First-principles data

TiPt6Ge6 (P6/mmm) was studied in DFT (r2SCAN) (remark: doubtful: the average over energy may be far from the value at the Fermi level itself, and can even change the other way), where its density of states within about 0.4 eV of the Fermi level equals 0.574 states/eV per atom.